DFT results

an N vacancy near the SiO₂/polar-GaN interfaces (0.7 Å into GaN from interface 2, N-face GaN (0001̄) / SiO₂, mixed 3 Ga, 1 Si coordination) was studied in HISS (remark: one site in one model; one charge is only metastable; the defect moves or rebonds away from this site; the same calculation in HSE06 missed its lab check), where its transition level above valence band of GaN (+1/0) equals 4.85 eV and its transition level above valence band of GaN (+1/-1) equals 4.07 eV.